The N interstitial (N<sub>i</sub>) in alpha-aluminum oxide [R-3c] (at the energy minimum of the migration path) was studied in HSE06 (remark: depends on the cell's size; not checked against measurements), where its minimum principal component of the elastic dipole tensor, charge state +3, Fermi level at the valence band maximum (positive for expansion) equals 1.9 eV, its second-largest principal value of the elastic dipole tensor P<sub>ij</sub> at q = +3 with the Fermi level at the valence band edge (positive sign for expansion) equals 1.9 eV and its highest principal component of the elastic dipole tensor, P<sub>max</sub> (charge state +3, Fermi level at the valence band maximum, positive for expansion of the host) equals 46.9 eV.